Calculated properties

formula  symmetry  theory  remark  result
Ca3CeTh2P6  C2/m  r2SCAN+rVV10  -  m_e* (DOS) 9.8 m₀; electron effective density of states (Nc) at room temperature 7.7e+20 cm⁻³; energy distance from the lowest conduction band to the next 0.00 eV; hole mass 0.95 m₀; density-of-states mass m_d* for holes 1.4 m₀; effective DOS N_v (T = 300 K) 4.3e+19 cm⁻³
FeCo8  I4/mmm  r2SCAN meta-GGA  -  volume-normalised absorption cross-section of a small spherical particle in water over 400–700 nm 14 μm²/μm³; volume-normalised absorption cross-section of a small spherical particle in water over 700–1350 nm 4.3 μm²/μm³
LiZrCoSn  F-43m  r2SCAN meta-GGA  -  second-order elastic constant C11 225 GPa; second-order elastic constant C12 78.1 GPa; second-order elastic constant C44 86.7 GPa
Nb2Mn3Co  P63/mmc  r2SCAN meta-GGA  -  volume per atom 14 Å³/atom
Co2AuSi4  R-3m  r2SCAN meta-GGA  -  N(E_F) including spin-orbit coupling 0.37 per eV per atom
TaRu2Zn  P4/mmm  r2SCAN meta-GGA  -  bulk modulus 240 GPa
IrPtGe6S2  P-1  r2SCAN meta-GGA  -  ω_p 2.93 eV; root-mean-square Fermi velocity 4.45 ×10⁵ m/s; resistivity–mean free path product (ρλ) 27.6 ×10⁻¹⁶ Ω m²; min. plasma freq. 2.09 eV; maximum plasma frequency 3.53 eV; ρλ along the most favorable axis 19.0 ×10⁻¹⁶ Ω m²
Rb5CuO2Te  P4/mmm  r2SCAN+rVV10  -  electron effective mass in the ab plane 1.4 m₀; electron effective mass m_e* along the c direction 0.49 m₀
Cs2PbSn2Se4  C2/m  HSE06 hybrid DFT  -  calculated bandgap energy 1.2 eV
RbCrP2Se6S  C2  r2SCAN+rVV10  -  net magnetic moment μ 0.0 μ_B/atom
Ca3ScMg4  P4/mmm  r2SCAN meta-GGA  -  net magnetic moment μ 0.0 μ_B/atom
Ba2CaLaS4  P2/m  r2SCAN+rVV10  -  second-order elastic constant C11 98.3 GPa; second-order elastic constant C12 31.4 GPa; second-order elastic constant C13 44.0 GPa; second-order elastic constant C22 101 GPa; second-order elastic constant C23 44.8 GPa; second-order elastic constant C33 96.4 GPa
ScMg2CBi  P4/mmm  r2SCAN meta-GGA  -  G-modulus 68.2 GPa; modulus of elasticity in tension 161 GPa; Poisson ratio (ν) 0.18; crystallographic density D_x 5.71 g/cm^3; bulk modulus −V(∂P/∂V) 83.7 GPa; universal elastic anisotropy index 0.08
TaAu  P4/nmm  r2SCAN meta-GGA  -  real part of the dielectric function at 633 nm 3.1; imaginary relative permittivity (2nk) at 633 nm 25
SmPtSn  P-62m  r2SCAN meta-GGA  -  volume-normalised absorption cross-section of a small spherical particle in water over 400–700 nm 12 μm²/μm³; volume-normalised absorption cross-section of a small spherical particle in water over 700–1350 nm 3.1 μm²/μm³
RuPt2Al4  R-3m  r2SCAN meta-GGA  -  average volume of ruthenium atoms by Bader partitioning 20.2 Å³; average volume of platinum atoms by Bader partitioning 31.3 Å³; average volume of aluminum atoms by Bader partitioning 5.7 Å³
Rb3PmTb2Te6  C2/m  r2SCAN+rVV10  -  energy separation between the two highest valence bands 0.00 eV
KTlCuBr4  P-1  r2SCAN+U+rVV10  -  E_form -1.0 eV atom⁻¹
V3PtB4  Pmmm  r2SCAN meta-GGA  -  net magnetic moment μ 0.2 μ_B/atom
Li2MnNpCl8  P2/m  r2SCAN+U+rVV10 shifted to the HSE06 gap  -  refractive index at 589 nm for light polarized at 36° to a 1.85; refractive index n along [010] at λ = 589 nm 1.90; index of refraction at 589 nm for light polarized 40° from the c-axis 1.91
Ba5Hg  C2/m  r2SCAN meta-GGA  -  mean Bader charge on barium atoms 0.37 e; mean Bader charge on mercury atoms -1.86 e
Ba2Pt3AgGa4  P-4m2  r2SCAN meta-GGA  metallic, and in good metals electrons carry most of the heat  K/μ 4.90; speed of sound (longitudinal) 3.35 km s⁻¹; transverse sound velocity 1.34 km s⁻¹; Debye sound velocity v_D 1.52 km s⁻¹; Θ_D 163 K; minimum lattice thermal conductivity κ_min 0.43 W/mK
VFe14Ga  Cmmm  r2SCAN meta-GGA  -  bulk modulus 166 GPa
Ti2Co2IrPtZn2  P-4m2  r2SCAN meta-GGA  metallic, and in good metals electrons carry most of the heat  K/μ 2.68; speed of sound (longitudinal) 5.05 km s⁻¹; transverse sound velocity 2.52 km s⁻¹; Debye sound velocity v_D 2.83 km s⁻¹; Θ_D 354 K; minimum lattice thermal conductivity κ_min 0.99 W/mK
(N2H6)(BF4)2  P-1  HSE06 hybrid DFT  -  calculated bandgap energy 10.4 eV
CaLaCu3  Cmcm  r2SCAN meta-GGA  -  E_form -0.1 eV atom⁻¹
LaMn2Al9  P6/mmm  r2SCAN meta-GGA  -  Mn quadrupolar coupling magnitude 20.2 MHz; highest Mn NQR frequency 6.05 MHz
Ba6Pd3Ag  P21/m  r2SCAN meta-GGA  -  nearest-neighbour bond length d(Ba–Pd) 3.13 Å; nearest-neighbour bond length d(Ba–Ag) 3.50 Å
LiBa3OsO6  R-3c  r2SCAN meta-GGA  -  nearest-neighbour bond length d(Os–O) 1.99 Å; nearest-neighbour bond length d(Li–O) 2.31 Å; nearest-neighbour bond length d(Ba–O) 2.64 Å
CaZn3O4  Cm  r2SCAN meta-GGA  -  average electron effective mass 0.27 m₀
Y8ZnAs3Te4  R-3m  r2SCAN+rVV10  -  E_form -1.6 eV atom⁻¹
Nb4AuGeC2  P-6m2  r2SCAN meta-GGA  -  n(Nb 4d) per atom summed over filled states 4.1; barycentre of the filled part of the Nb 4d band referenced to the Fermi energy -3.29 eV; n(Au 5d) per atom summed over filled states 9.5; barycentre of the filled part of the Au 5d band referenced to the Fermi energy -4.72 eV; n(Ge 4s) per atom summed over filled states 1.4; barycentre of the filled part of the Ge 4s band referenced to the Fermi energy -9.05 eV